Task: estimate the r2SCAN result for the P-4m2 phase of Si3Ge in which antimony substitutes for 12.5% of the germanium atoms (1.5×10²¹ dopants per cm³) (ordered-alloy model without spin-orbit coupling, periodic arrangement of neutral dopant atoms, undoped bulk r2SCAN cell dimensions) (remark: the same calculation in HSE06 missed its lab check).
Answer: calculated change in the band gap (undoped host with as many electrons in jellium) -0.006 eV

Task: estimate the LAK on r2SCAN geometries result for N-substituted 4H-SiC (P63mc, 6.25% of C atoms replaced, dopant density 3.0×10²¹ cm⁻³) (ordered array of neutral impurities on quasi-cubic (k) sites, 4 nearest-neighbor Si, pure host's r2SCAN lattice, local symmetry 3m, spin-orbit coupling neglected) (remark: the same calculation in HSE06 missed its lab check; another form is close in energy, and other methods may prefer it).
Answer: calculated change in the band gap (undoped host with as many electrons in jellium) -0.080 eV, optical effective mass (undoped host with as many electrons in jellium) 0.517 m_e and unscreened plasma energy (undoped host with as many electrons in jellium) 2.84 eV

Task: estimate the r2SCAN result for Al-substituted 4H-SiC (P63mc, 2.08% of Si atoms replaced, dopant density 1.0×10²¹ cm⁻³) (neutral dopant in a periodic supercell, hexagonal site with 4 C neighbors, undoped r2SCAN lattice parameters, 3m site symmetry, without SOC) (remark: the same calculation in HSE06 missed its lab check; another form is close in energy, and other methods may prefer it).
Answer: calculated change in the band gap (undoped host with as many holes in jellium) 0.025 eV, optical effective mass (undoped host with as many holes in jellium) 1.08 m_e and unscreened plasma energy (undoped host with as many holes in jellium) 1.13 eV

Q: What does r2SCAN give for the F-43m phase of SiGe with Ga-for-Si substitution at 6.25% of the Si positions (doping level 1.5×10²¹ cm⁻³) (ordered-alloy model without spin-orbit coupling, periodic arrangement of neutral dopant atoms, undoped bulk r2SCAN cell dimensions) (remark: the same calculation in HSE06 missed its lab check)?
A: The calculated change in the band gap (undoped host with as many holes in jellium) is 0.032 eV, the optical effective mass (undoped host with as many holes in jellium) is 0.349 m_e and the unscreened plasma energy (undoped host with as many holes in jellium) is 2.41 eV.

Task: estimate the HSE06 on r2SCAN geometries result for SiGe (F-43m) with P on 1.56% of the Ge sites (3.7×10²⁰ cm⁻³) (ordered alloy, periodic array of neutral dopants, at the undoped r2SCAN lattice, no spin-orbit coupling) (remark: this method missed its lab check).
Answer: calculated change in the band gap (undoped host with as many electrons in jellium) -0.015 eV, optical effective mass (undoped host with as many electrons in jellium) 0.324 m_e and unscreened plasma energy (undoped host with as many electrons in jellium) 1.25 eV

Q: What does HSE06 on r2SCAN geometries give for β-Ga2O3 (C2/m) with Zr on 2.5% of the Ga sites (9.5×10²⁰ cm⁻³) (periodic array of neutral dopants, site beside 6 O, at the undoped r2SCAN lattice, no spin-orbit coupling) (remark: this method missed its lab check)?
A: The calculated change in the band gap (undoped host with as many electrons in jellium) is -0.108 eV, the rise of the absorption edge (undoped host with as many electrons in jellium) is 0.978 eV, the optical effective mass (undoped host with as many electrons in jellium) is 0.404 m_e and the unscreened plasma energy (undoped host with as many electrons in jellium) is 1.80 eV.

Q: What does r2SCAN give for ZnO (P63mc) with Ga on 2.08% of the Zn sites (8.8×10²⁰ cm⁻³) (periodic array of neutral dopants, at the undoped r2SCAN lattice, no spin-orbit coupling) (remark: the same calculation in HSE06 missed its lab check)?
A: The calculated change in the band gap (undoped host with as many electrons in jellium) is -0.018 eV, the rise of the absorption edge (undoped host with as many electrons in jellium) is 1.162 eV, the optical effective mass (undoped host with as many electrons in jellium) is 0.437 m_e and the unscreened plasma energy (undoped host with as many electrons in jellium) is 1.67 eV.

Task: estimate the HSE06 on r2SCAN geometries result for diamond-cubic Si (Fd-3m) with 3.12% of its atoms replaced by B (1.5×10²¹ cm⁻³) (periodic dopants in charge state q = 0, undoped lattice parameters from r2SCAN, w/o SOC) (remark: this method missed its lab check).
Answer: calculated change in the band gap (undoped host with as many holes in jellium) 0.004 eV, optical effective mass (undoped host with as many holes in jellium) 0.393 m_e and unscreened plasma energy (undoped host with as many holes in jellium) 2.33 eV

Q: What does r2SCAN on r2SCAN+rVV10 geometries give for 2H-phase MoSe2 (P63/mmc) with 4.17% Nb-for-Mo substitution (dopant concentration 6.7×10²⁰ cm⁻³) (ordered uncharged dopants in a bulk layered crystal, r2SCAN+rVV10-optimized lattice of the undoped material, spin-orbit effects ignored) (remark: the same calculation in HSE06 missed its lab check)?
A: The calculated change in the band gap (undoped host with as many holes in jellium) is 0.009 eV.

Q: What does r2SCAN give for the P-4m2 phase of Si3Ge in which gallium substitutes for 12.5% of the germanium atoms (1.5×10²¹ dopants per cm³) (ordered-alloy model without spin-orbit coupling, periodic arrangement of neutral dopant atoms, undoped bulk r2SCAN cell dimensions) (remark: the same calculation in HSE06 missed its lab check)?
A: The calculated change in the band gap (undoped host with as many holes in jellium) is 0.032 eV, the optical effective mass (undoped host with as many holes in jellium) is 0.376 m_e and the unscreened plasma energy (undoped host with as many holes in jellium) is 2.35 eV.

Task: estimate the TASK on r2SCAN geometries result for InP (F-43m) with Se on 3.12% of the P sites (6.1×10²⁰ cm⁻³) (periodic array of neutral dopants, at the undoped r2SCAN+rVV10 lattice, no spin-orbit coupling) (remark: the same calculation in HSE06 missed its lab check).
Answer: calculated change in the band gap (undoped host with as many electrons in jellium) -0.022 eV

Task: estimate the TASK on r2SCAN geometries result for Ge:Al (Fd-3m, [Al] = 2.0×10²⁰ cm⁻³, 0.463% of Ge sites) (neutral dopants arranged periodically, fixed undoped r2SCAN cell, without spin-orbit interaction, Ec evaluated at L) (remark: the same calculation in HSE06 missed its lab check; the band edge that is followed isn't the host's outermost in this method).
Answer: calculated change in the band gap (undoped host with as many holes in jellium) 0.002 eV

Task: estimate the r2SCAN result for Ge:In (Fd-3m, [In] = 6.8×10²⁰ cm⁻³, 1.56% of Ge sites) (neutral dopants arranged periodically, fixed undoped r2SCAN cell, without spin-orbit interaction, Ec evaluated at L) (remark: the same calculation in HSE06 missed its lab check; the band edge that is followed isn't the host's outermost in this method).
Answer: calculated change in the band gap (undoped host with as many holes in jellium) 0.008 eV

Q: What does TASK on r2SCAN geometries give for ZnO (P63mc) with I on 2.78% of the O sites (1.2×10²¹ cm⁻³) (periodic array of neutral dopants, at the undoped r2SCAN lattice, no spin-orbit coupling) (remark: the same calculation in HSE06 missed its lab check)?
A: The calculated change in the band gap (undoped host with as many electrons in jellium) is -0.068 eV, the rise of the absorption edge (undoped host with as many electrons in jellium) is 1.225 eV, the optical effective mass (undoped host with as many electrons in jellium) is 0.458 m_e and the unscreened plasma energy (undoped host with as many electrons in jellium) is 1.88 eV.

Q: What does HSE06 on r2SCAN geometries give for SiGe (F-43m) with B on 3.7% of the Ge sites (8.7×10²⁰ cm⁻³) (ordered alloy, periodic array of neutral dopants, at the undoped r2SCAN lattice, no spin-orbit coupling) (remark: this method missed its lab check)?
A: The calculated change in the band gap (undoped host with as many holes in jellium) is -0.012 eV, the optical effective mass (undoped host with as many holes in jellium) is 0.326 m_e and the unscreened plasma energy (undoped host with as many holes in jellium) is 1.92 eV.

Task: estimate the r2SCAN result for heavily doped InAs (F-43m) with 1.56% substitution of In by Mg ([Mg] = 2.8×10²⁰ cm⁻³) (ordered doping with neutral centers, lattice parameters constrained to undoped r2SCAN+rVV10 values, excluding spin-orbit coupling) (remark: the same calculation in HSE06 missed its lab check).
Answer: calculated change in the band gap (undoped host with as many holes in jellium) 0.005 eV, rise of the absorption edge (undoped host with as many holes in jellium) 0.252 eV, optical effective mass (undoped host with as many holes in jellium) 0.470 m_e and unscreened plasma energy (undoped host with as many holes in jellium) 0.903 eV

Q: What does TASK on r2SCAN geometries give for N-doped 4H-SiC (P6₃mc, 1.56% of C sites substituted, 7.6×10²⁰ cm⁻³) (ordered array of neutral impurities on quasi-cubic (k) sites, 4 nearest-neighbor Si, pure host's r2SCAN lattice, local symmetry 3m, spin-orbit coupling neglected) (remark: the same calculation in HSE06 missed its lab check; another form is close in energy, and other methods may prefer it)?
A: The calculated change in the band gap (undoped host with as many electrons in jellium) is -0.020 eV, the optical effective mass (undoped host with as many electrons in jellium) is 0.407 m_e and the unscreened plasma energy (undoped host with as many electrons in jellium) is 1.60 eV.

Q: What does r2SCAN give for Si:Sb (Fd-3m, [Sb] = 3.9×10²⁰ cm⁻³, 0.781% of Si sites) (periodic dopants in charge state q = 0, undoped lattice parameters from r2SCAN, w/o SOC) (remark: the same calculation in HSE06 missed its lab check)?
A: The calculated change in the band gap (undoped host with as many electrons in jellium) is -0.004 eV, the optical effective mass (undoped host with as many electrons in jellium) is 0.337 m_e and the unscreened plasma energy (undoped host with as many electrons in jellium) is 1.26 eV.

Task: estimate the r2SCAN result for 3C-SiC (space group F-43m) doped with 1.8×10²¹ cm⁻³ As occupying 3.7% of the Si sites (periodic dopants in charge state q = 0, undoped lattice parameters from r2SCAN, w/o SOC) (remark: the same calculation in HSE06 missed its lab check).
Answer: calculated change in the band gap (undoped host with as many electrons in jellium) -0.016 eV, optical effective mass (undoped host with as many electrons in jellium) 0.380 m_e and unscreened plasma energy (undoped host with as many electrons in jellium) 2.55 eV

Q: What does r2SCAN give for the F-43m phase of GaAs with Si-for-Ga substitution at 6.25% of the Ga positions (doping level 1.4×10²¹ cm⁻³) (periodic dopants in charge state q = 0, undoped lattice parameters from r2SCAN, w/o SOC) (remark: the same calculation in HSE06 missed its lab check)?
A: The calculated change in the band gap (undoped host with as many electrons in jellium) is -0.008 eV.

Task: estimate the LAK on r2SCAN geometries result for 3C-SiC (space group F-43m) doped with 1.5×10²¹ cm⁻³ As occupying 3.12% of the Si sites (periodic dopants in charge state q = 0, undoped lattice parameters from r2SCAN, w/o SOC) (remark: the same calculation in HSE06 missed its lab check).
Answer: calculated change in the band gap (undoped host with as many electrons in jellium) -0.051 eV, optical effective mass (undoped host with as many electrons in jellium) 0.377 m_e and unscreened plasma energy (undoped host with as many electrons in jellium) 2.35 eV

Task: estimate the LAK on r2SCAN geometries result for As-doped 4H-SiC (P6₃mc, 1.56% of C sites substituted, 7.6×10²⁰ cm⁻³) (neutral dopant in a periodic supercell, hexagonal site with 4 Si neighbors, undoped r2SCAN lattice parameters, 3m site symmetry, without SOC) (remark: the same calculation in HSE06 missed its lab check; another form is close in energy, and other methods may prefer it).
Answer: calculated change in the band gap (undoped host with as many electrons in jellium) -0.019 eV, optical effective mass (undoped host with as many electrons in jellium) 0.432 m_e and unscreened plasma energy (undoped host with as many electrons in jellium) 1.55 eV

Task: estimate the HSE06 on r2SCAN geometries result for Ta-substituted SnO2 (P42/mnm, Sn-site dopant fraction x = 6.25%, N_Ta = 1.7×10²¹ cm⁻³) (periodic dopants in charge state q = 0, undoped lattice parameters from r2SCAN, w/o SOC) (remark: this method missed its lab check).
Answer: calculated change in the band gap (undoped host with as many electrons in jellium) -0.156 eV, rise of the absorption edge (undoped host with as many electrons in jellium) 1.752 eV, optical effective mass (undoped host with as many electrons in jellium) 0.418 m_e and unscreened plasma energy (undoped host with as many electrons in jellium) 2.38 eV

Q: What does LAK on r2SCAN geometries give for heavily doped InAs (F-43m) with 3.12% substitution of As by Se ([Se] = 5.6×10²⁰ cm⁻³) (ordered doping with neutral centers, lattice parameters constrained to undoped r2SCAN+rVV10 values, excluding spin-orbit coupling) (remark: the same calculation in HSE06 missed its lab check)?
A: The calculated change in the band gap (undoped host with as many electrons in jellium) is -0.007 eV.

Q: What does LAK on r2SCAN geometries give for P-doped 4H-SiC (P6₃mc, 1.56% of C sites substituted, 7.6×10²⁰ cm⁻³) (neutral dopant in a periodic supercell, hexagonal site with 4 Si neighbors, undoped r2SCAN lattice parameters, 3m site symmetry, without SOC) (remark: the same calculation in HSE06 missed its lab check; another form is close in energy, and other methods may prefer it)?
A: The calculated change in the band gap (undoped host with as many electrons in jellium) is -0.019 eV, the optical effective mass (undoped host with as many electrons in jellium) is 0.432 m_e and the unscreened plasma energy (undoped host with as many electrons in jellium) is 1.55 eV.

Task: estimate the TASK on r2SCAN geometries result for 3C-SiC (space group F-43m) doped with 3.0×10²¹ cm⁻³ As occupying 6.25% of the Si sites (periodic dopants in charge state q = 0, undoped lattice parameters from r2SCAN, w/o SOC) (remark: the same calculation in HSE06 missed its lab check).
Answer: calculated change in the band gap (undoped host with as many electrons in jellium) -0.087 eV, optical effective mass (undoped host with as many electrons in jellium) 0.382 m_e and unscreened plasma energy (undoped host with as many electrons in jellium) 3.30 eV

Q: What does LAK on r2SCAN geometries give for 4H-SiC (P63mc) with Al on 1.56% of the Si sites (7.6×10²⁰ cm⁻³) (periodic array of neutral dopants, site beside 4 C (hexagonal), at the undoped r2SCAN lattice, site symmetry 3m, no spin-orbit coupling) (remark: the same calculation in HSE06 missed its lab check; another form is close in energy, and other methods may prefer it)?
A: The calculated change in the band gap (undoped host with as many holes in jellium) is 0.020 eV, the optical effective mass (undoped host with as many holes in jellium) is 1.09 m_e and the unscreened plasma energy (undoped host with as many holes in jellium) is 0.977 eV.

Task: estimate the r2SCAN result for Si3Ge (P-4m2) with Ga on 2.08% of the Ge sites (2.5×10²⁰ cm⁻³) (ordered alloy, periodic array of neutral dopants, at the undoped r2SCAN lattice, no spin-orbit coupling) (remark: the same calculation in HSE06 missed its lab check).
Answer: calculated change in the band gap (undoped host with as many holes in jellium) 0.005 eV, optical effective mass (undoped host with as many holes in jellium) 0.317 m_e and unscreened plasma energy (undoped host with as many holes in jellium) 1.04 eV

Q: What does r2SCAN give for rhombohedral (R3m) InGaZnO4 in which 6.25% of the Ga is replaced by Zr ([Zr] = 7.7×10²⁰ cm⁻³) (non-SOC calculation, crystal with distinct Ga and Zn layers, ordered array of charge-neutral dopants, undoped lattice constants from r2SCAN) (remark: the same calculation in HSE06 missed its lab check)?
A: The calculated change in the band gap (undoped host with as many electrons in jellium) is -0.001 eV, the rise of the absorption edge (undoped host with as many electrons in jellium) is 1.007 eV, the optical effective mass (undoped host with as many electrons in jellium) is 0.390 m_e and the unscreened plasma energy (undoped host with as many electrons in jellium) is 1.65 eV.

Q: What does TASK on r2SCAN geometries give for InP (F-43m) with Be on 3.7% of the In sites (7.3×10²⁰ cm⁻³) (periodic array of neutral dopants, at the undoped r2SCAN+rVV10 lattice, no spin-orbit coupling) (remark: the same calculation in HSE06 missed its lab check)?
A: The calculated change in the band gap (undoped host with as many holes in jellium) is 0.017 eV, the rise of the absorption edge (undoped host with as many holes in jellium) is 0.385 eV, the optical effective mass (undoped host with as many holes in jellium) is 0.503 m_e and the unscreened plasma energy (undoped host with as many holes in jellium) is 1.41 eV.

Task: estimate the HSE06 on r2SCAN geometries result for 3C-SiC (F-43m) with Te on 6.25% of the Si sites (3.0×10²¹ cm⁻³) (periodic array of neutral dopants, at the undoped r2SCAN lattice, no spin-orbit coupling) (remark: this method missed its lab check).
Answer: calculated change in the band gap (undoped host with as many electrons in jellium) -0.203 eV, optical effective mass (undoped host with as many electrons in jellium) 0.434 m_e and unscreened plasma energy (undoped host with as many electrons in jellium) 4.38 eV

Q: What does TASK on r2SCAN geometries give for Si:In (Fd-3m, [In] = 2.3×10²⁰ cm⁻³, 0.463% of Si sites) (periodic dopants in charge state q = 0, undoped lattice parameters from r2SCAN, w/o SOC) (remark: the same calculation in HSE06 missed its lab check)?
A: The calculated change in the band gap (undoped host with as many holes in jellium) is 0.005 eV, the optical effective mass (undoped host with as many holes in jellium) is 0.305 m_e and the unscreened plasma energy (undoped host with as many holes in jellium) is 1.02 eV.